{"compound": "ordered CsBr0.5I0.5", "space_group": "P4/mmm, no. 123", "method": "GW (G0W0 from LDA)", "computed minimum direct band gap [eV]": 6.037}
{"compound": "Cu2Ti3TeP6O24", "space_group": "R3, no. 146", "method": "PBE0+D3(BJ)", "computed minimum direct band gap [eV]": 2.893}
{"compound": "Ga4PSb2As", "space_group": "Pm", "method": "HSE06 hybrid DFT", "computed minimum direct band gap [eV]": 0.803}
{"compound": "hexagonal lanthanum(III) oxide", "system": "+3% biaxial strain in the (0001) plane", "method": "DFT (PBE)", "computed minimum direct band gap [eV]": 3.976, "experiment": "La2O3 (C-form, Ia-3): optical gap 5.6 eV (film, onset of strong absorption, UV absorption edge)"}
{"compound": "Ge2BiSb3Te8", "space_group": "Pm, no. 6", "system": "-0.75% biaxial strain in the (001) plane", "method": "DFT-LDA", "computed minimum direct band gap [eV]": 0.305}
{"compound": "Na6O2BrI", "space_group": "P4/mmm, no. 123", "method": "HSE06 hybrid DFT", "computed minimum direct band gap [eV]": 3.220}
{"compound": "cubic potassium cadmium fluoride", "space_group": "Pm-3m, no. 221", "method": "PBE0", "computed minimum direct band gap [eV]": 7.627}
{"compound": "NaBiZr2O6", "space_group": "P4/mmm, no. 123", "method": "DFT (PBE)", "computed minimum direct band gap [eV]": 2.388}
{"compound": "Na4TeO5", "space_group": "P-1", "system": "-1.2% biaxial strain in the (100) plane", "method": "PBE0@PBE", "computed minimum direct band gap [eV]": 4.559}
{"compound": "LiNbO3-type zinc metastannate", "space_group": "R3c, no. 161", "method": "DFT (PBEsol)", "computed minimum direct band gap [eV]": 1.255, "experiment": "band gap 3.4 eV"}
{"compound": "TeS2", "space_group": "P43212", "method": "RPBE", "computed minimum direct band gap [eV]": 1.055}
{"compound": "Ge5HfN8", "space_group": "I-4", "method": "HSE06@PBE", "computed minimum direct band gap [eV]": 2.965}
{"compound": "Li2TaNbO6", "space_group": "R3, no. 146", "system": "+1.5% biaxial strain in the (0001) plane, other dimensions held", "method": "HSE06@PBE", "computed minimum direct band gap [eV]": 6.009}
{"compound": "BeCl2", "space_group": "P3121", "method": "HSE06@PBE", "computed minimum direct band gap [eV]": 7.905}
{"compound": "MgZnTe2", "space_group": "P3m1", "system": "-1.6% biaxial strain in the (0001) plane", "method": "HSE03", "computed minimum direct band gap [eV]": 2.110}
{"compound": "AlCl3", "space_group": "C2/m", "system": "-1% uniaxial strain along [010]", "method": "r2SCAN+D3(BJ)", "computed minimum direct band gap [eV]": 5.874}